Compound; Space group; Case; Functional; Mean lithium binding energy at interstitial sites [eV]; V_avg for Li intercalation [V]; Volumetric strain ΔV/V_0 due to filling with Li [%]; Energy above competing phases after full Li insertion [meV per atom]; Computed bandgap of the Li-filled structure [eV]
Si2Te3; C2/m; element: Li; HSE06 hybrid DFT; 0.97; 0.97; 7.2; 209; 1.91